We ran PBEsol on HSE06 geometries on the mean line of the regular Si atoms inside the amorphous Si3N4 in a stack of SiO2-covered Si3N4 (model 2) (remark: one small model of the interface; the frozen core made Si's shifts 12% too large in test molecules) and found that its site-to-site standard deviation of the initial-state Si 2p binding energy shift is 0.27 eV.
We ran PBEsol on HSE06 geometries on the mean line of the regular Si atoms inside the Si in a stack of Si(111) with an overlayer of Si3N4 (remark: one small model of the interface; the frozen core made Si's shifts 12% too large in test molecules) and found that its site-to-site standard deviation of the initial-state Si 2p binding energy shift is 0.10 eV.
When the mean line of the regular Si atoms inside the Si in a stack of ZrO2/SiO2/Si(001) is calculated with PBEsol on HSE06 geometries (remark: one small model of the interface; the frozen core made Si's shifts 12% too large in test molecules), the site-to-site standard deviation of the initial-state Si 2p binding energy shift is 0.07 eV.
When the mean line of the regular Si atoms inside the Si in a stack of film of HfO2 on nitrided-SiO2/Si(001) is calculated with PBEsol on HSE06 geometries (remark: one small model of the interface; the frozen core made Si's shifts 12% too large in test molecules), the site-to-site standard deviation of the initial-state Si 2p binding energy shift is 0.08 eV.